compound, system, theory, remark, Arrhenius activation energy of the reaction from the adsorbed state at 250 °C [eV], "log k (base 10, k in s⁻¹) for the surface reaction from the adsorbed state at 250 °C", "lg(k_rev/s⁻¹), T = 250 °C", log10 of the reaction probability at 250 °C
amorphous HfO2 surface with an OH density of 6.7 nm⁻², "reaction Ru(tmm)(CO)3 → Ru(tmm)(CO)2* + CO (Ru(tmm)(CO)3 = tricarbonyl(trimethylenemethane)ruthenium), 1.19 nm² supercell, gas pressure 10 Pa", transition-state theory on HSE06-D3(BJ)//r2SCAN+rVV10, r2SCAN+rVV10 missed its lab check on sticking probabilities; one patch of a glass that a learned potential made; with estimated vibrations, 1.76, -4.3, 7.8, -12.1